1. tetragonal La$_{2}$Rh$_{2}$Cd in #127: RPBE enthalpy of formation -0.6 eV atom⁻¹
2. orthorhombic HfTiSiGe in #25: PBE enthalpy of formation -0.4 eV atom⁻¹
3. rhombohedral Li$_{4}$AuInGe$_{2}$ in #166: PBE enthalpy of formation -0.3 eV atom⁻¹
4. monoclinic SnMoSe$_{4}$ in #10: PBE (remark: doubtful: it includes the strain energy of another functional's geometry) enthalpy of formation -0.3 eV atom⁻¹
5. WCrO6 in P4mm: PBE enthalpy of formation -1.8 eV atom⁻¹
6. LaSi2TaO8 in I-4: RPBE (remark: doubtful: it includes the strain energy of another functional's geometry) enthalpy of formation -2.7 eV atom⁻¹
7. monoclinic Sn$_{3}$GeO$_{8}$ in #10: MACE-MPA-0 (machine-learned potential) enthalpy of formation -1.8 eV atom⁻¹
8. orthorhombic Nb$_{3}$MoO$_{8}$ in #65: PBEsol (remark: doubtful) enthalpy of formation -2.5 eV atom⁻¹
9. orthorhombic AgCu$_{3}$In$_{2}$ in #38: PW91 (remark: doubtful: it includes the strain energy of another functional's geometry) enthalpy of formation 0.1 eV atom⁻¹
10. TiReS$_{4}$, sheet: PET-MAD-S 1.6 (machine-learned potential) enthalpy of formation -1.0 eV atom⁻¹
11. trigonal Cd$_{2}$HgZnTe$_{4}$ in #156, P3m1 ordered phase, 10% dissimilar pairs: SevenNet-l3i5 (machine-learned potential) enthalpy of formation -0.4 eV atom⁻¹
12. tetragonal K$_{5}$NI$_{2}$ in #123: SevenNet-0 (machine-learned potential) enthalpy of formation -0.6 eV atom⁻¹
13. Ca3Co2TiO8 in P21: PBE+U enthalpy of formation -2.7 eV atom⁻¹
14. orthorhombic WSnS$_{4}$ in #31: r2SCAN+rVV10 (remark: doubtful: it includes the strain energy of another functional's geometry) enthalpy of formation -0.5 eV atom⁻¹
15. trigonal Zr$_{2}$AgCu$_{3}$ in #156: optB86b-vdW enthalpy of formation 0.1 eV atom⁻¹
16. trigonal Ga$_{3}$AlN$_{3}$As in #156: PET-MAD-S 1.6 (machine-learned potential) enthalpy of formation -0.5 eV atom⁻¹